Computed values

SnZr4Se5Te5 (P3m1); MVS; electronic density of states near the Fermi level (within about 0.4 eV): 0.151 states/eV per atom
YIr6Ge3Si (P-6m2), neutral Ge vacancy, 33-atom cell; SCAN+rVV10; electronic density of states near the Fermi level (within about 0.4 eV): 0.407 states/eV per atom